(110) zinc-blende HfC surface, 7.1 Å thin film
functional: HSE06
ionization potential: 3.74 eV

Bi<sub>2</sub>Te<sub>2</sub>Se in R-3m, no. 166, ultrathin sheet, 2 ML
functional: SCAN
ionization potential: 5.17 eV

(0001) phenacite-type Ge<sub>3</sub>N<sub>4</sub> surface, 7.7 Å thin film
functional: HSE06@PBE
ionization potential: 6.80 eV

(11-20) ferroelectric TaLiO<sub>3</sub> surface, 10.3 Å thin film
functional: HSE06@PBE
ionization potential: 8.01 eV

In2PSb in R3m, (11-20) surface, 8.9 Å film
functional: PBEsol
ionization potential: 4.76 eV

WS2, neutral W vacancy in a sheet, 36-atom cell
functional: PBEsol
ionization potential: 5.63 eV

(11-20) PbSrCl<sub>4</sub> surface in R-3m, no. 166, 10.0 Å thin film
functional: PBE
ionization potential: 6.85 eV

GeSiO4 in P21, (001) surface, 14.1 Å film
functional: PBEsol
ionization potential: 8.08 eV

CdS, (11-20)-oriented film, about 8 Å thick, with selenium in place of the outermost sulfur
functional: HSE03
ionization potential: 6.45 eV

rutile MgF2 in P42/mnm, (100) surface, 7.0 Å film
functional: PBE
ionization potential: 9.47 eV

In2Ga4SeS5 in Cm, sheet, 2 layers
functional: PBE+D3
remark: doubtful
ionization potential: 5.81 eV

(110) rock-salt MgO surface, 10.4 Å thin film
functional: r²SCAN+D4
ionization potential: 4.82 eV
observed: MgO (Fm-3m): ionisation energy = 6.7 eV (MIES)

RbAuO2 in Cmcm, (100) surface, 7.1 Å film
functional: PBE
ionization potential: 3.65 eV

(010) NbGaO<sub>4</sub> surface in Cmmm, no. 65, 6.7 Å thin film
functional: r2SCAN
ionization potential: 7.56 eV

(110) ordered Rb<sub>0.5</sub>K<sub>0.5</sub>Cl surface in P4/mmm, no. 123, 9.4 Å thin film
functional: LDA
ionization potential: 6.28 eV

SnO in Pmn21, sheet, 1 layer
functional: PBE+D3(BJ)
ionization potential: 5.40 eV
observed: SnO (P4/nmm): ionisation energy = 4.65 eV (film, p-type, measured in air, photoelectron spectroscopy in air)

(11-20) Ga<sub>2</sub>AsBi surface in R3m, no. 160, 8.4 Å thin film
functional: LDA
ionization potential: 4.60 eV

SrCl2 in Pnnm, (010) surface, 6.6 Å film
functional: PBE
ionization potential: 7.53 eV

(110) Si<sub>2</sub>N<sub>2</sub>O surface in Cmc2<sub>1</sub>, no. 36, 14.2 Å thin film
functional: HSE06@PBE
ionization potential: 7.70 eV

SnSi5 in P3m1, (11-20) surface, 8.0 Å film, hydrogen-capped
functional: HSE06@PBE
ionization potential: 5.07 eV

GeSb2Te4 in R3m, sheet, 1 layer
functional: HSE06
remark: doubtful
ionization potential: 5.46 eV

InGa3P4 in P3m1, (11-20) surface, 4.0 Å film
functional: HSE06@PBE
ionization potential: 6.21 eV

(001) orthorhombic Bi<sub>2</sub>Se<sub>3</sub> surface, 5.7 Å thin film
functional: vdW-DF2
ionization potential: 5.35 eV

(100) BiMgK surface in P4/nmm, no. 129, 9.7 Å thin film
functional: PBE
ionization potential: 3.40 eV